First-principles data

When Sb substituting for Zr (Sb_Zr) in AlB2-type ZrB2 (doped with 12.5% antimony) is calculated with r²SCAN+rVV10, the density of states within about 0.4 eV of the Fermi level is 0.160 states/eV per atom.
We ran HSE06 hybrid DFT on a neutral Ba vacancy (V_Ba) (6-fold site) in Ba4NiO6 [R-3c, no. 167] (44-atom cell, chemical potentials of the pure elements) (remark: doubtful: it includes the strain energy of another functional's geometry) and found that its formation energy is 7.50 eV.
We ran r2SCAN meta-GGA on the (110) MgRuCoSi surface [F-43m, no. 216] (6.2 Å slab) and found that its work function is 4.24 eV.
When the (11-20) surface of TaNiCu [P-6m2] (10.3 Å film) is calculated with DFT-LDA, the work function is 5.07 eV.
When ordered Hg0.75Zn0.25Te [I-42m, no. 121] is calculated with SevenNet-0 (machine-learned potential), the volume is 34.9 Å³ per atom.
We ran DFT (PBEsol) on the (100) CaMnSb2 surface [P4/nmm, no. 129] (8.6 Å slab) (remark: not the ground state) and found that its magnetic moment is 0.60 μB per atom.
We ran r²SCAN+D4 on Ag5Cu2 [C2/m, no. 12] (remark: doubtful: it includes the strain energy of another functional's geometry) and found that its formation energy is 0.07 eV per atom.
We ran HISS on Cs2RhF4Cl2 [I4/mmm, no. 139] (remark: doubtful) and found that its calculated widest gap near the Fermi level is 3.064 eV.
We ran DFT (PBEsol) on a neutral interstitial H atom (H_i) in TiSiO4 [F-43m, no. 216] (24-atom cell, chemical potentials of the pure elements) and found that its formation energy is 2.27 eV.
When In6P5As [C2, no. 5] is calculated with r2SCAN meta-GGA, the hole mass (harmonic mean over directions) is 0.144 m_e.
When the (110) KNaZnO2 surface [C2/c, no. 15] (9.7 Å slab) is calculated with HSE06 hybrid DFT, the ionization energy is 3.71 eV.
We ran HSE12s on a sheet of ZrSnSe4 [Cmc21] (1 layer) and found that its ionization energy is 5.44 eV.